Relaxed structures from a DFT study of the reaction MoCl4* → MoCl3* + Cl* on Si-terminated tetragonal MoSi2(112) precovered with 5.6 I per nm²

They can include metastable forms and reference structures, such as a clean host or a free molecule. Learned potentials proposed many of the starting structures, and made any amorphous part.

A slab (I7Mo24Si60), relaxed in rev-vdW-DF2 with the first 48 atoms held:
91
Lattice="12.8556 0 0 -3.222 9.6417 0 0 0 25" pbc="T T F"
Si 3.178 3.18 6
Si 9.606 3.18 6
Si -0.039 6.394 6
Si 6.389 6.394 6
Si 3.172 9.608 6
Si 9.6 9.608 6
Si 5.609 2.397 6.673
Si 12.036 2.397 6.673
Si 2.392 5.611 6.673
Si 8.82 5.611 6.673
Si -0.825 8.825 6.673
Si 5.603 8.825 6.673
Mo 1.581 1.583 7.321
Mo 8.009 1.583 7.321
Mo 4.793 4.797 7.321
Mo 11.22 4.797 7.321
Mo 1.576 8.011 7.321
Mo 8.004 8.011 7.321
Si 3.982 0.769 7.968
Si 10.41 0.769 7.968
Si 0.765 3.983 7.968
Si 7.193 3.983 7.968
Si 3.977 7.197 7.968
Si 10.404 7.197 7.968
Si 3.196 3.199 8.641
Si 9.624 3.199 8.641
Si -0.02 6.413 8.641
Si 6.407 6.413 8.641
Si 3.191 9.627 8.641
Si 9.619 9.627 8.641
Mo 5.597 2.385 9.289
Mo 12.024 2.385 9.289
Mo 2.38 5.599 9.289
Mo 8.808 5.599 9.289
Mo -0.836 8.813 9.289
Mo 5.591 8.813 9.289
Si 1.57 1.571 9.937
Si 7.997 1.571 9.937
Si 4.781 4.785 9.937
Si 11.209 4.785 9.937
Si 1.564 7.999 9.937
Si 7.992 7.999 9.937
Si 4 0.787 10.609
Si 10.428 0.787 10.609
Si 0.784 4.001 10.609
Si 7.212 4.001 10.609
Si 3.995 7.215 10.609
Si 10.423 7.215 10.609
Mo 6.404 6.39 11.242
Mo 3.197 3.177 11.276
Mo 9.609 3.192 11.264
Mo -0.024 6.418 11.261
Mo 3.174 9.629 11.255
Mo 9.634 9.614 11.251
Si 8.794 5.62 11.846
Si -0.796 2.389 11.857
Si 5.543 2.438 11.865
Si 2.419 5.619 11.876
Si -0.822 8.83 11.871
Si 5.577 8.822 11.893
Si 8.161 1.522 12.591
Si 1.616 8.043 12.624
Si 1.593 1.559 12.732
Si 11.255 4.779 12.682
Si 8.016 7.999 12.727
Si 4.808 4.793 12.782
Mo 10.492 0.783 13.128
Mo 0.779 4.013 13.103
Mo 10.439 7.223 13.148
Mo 7.261 4.041 13.214
Mo 4.013 7.23 13.172
Mo 4.014 0.718 13.283
Si 3.079 3.379 13.838
Si 0.007 6.334 13.83
Si 6.423 6.352 13.796
Si 9.65 9.576 13.84
Si 9.7 3.075 13.858
Si 6.312 1.74 14.02
Si 9.201 5.43 14.276
Si -0.59 2.312 14.464
Si 2.403 5.701 14.523
Si -0.683 8.598 14.488
Si 6.05 8.617 14.498
Si 2.945 9.093 14.524
I 3.46 1.915 15.863
I 6.965 3.414 16.07
I -1.181 8.281 16.94
I 6.638 8.264 16.922
I -0.743 2.385 16.959
I 2.357 5.351 17.006
I 2.783 9.147 17.041
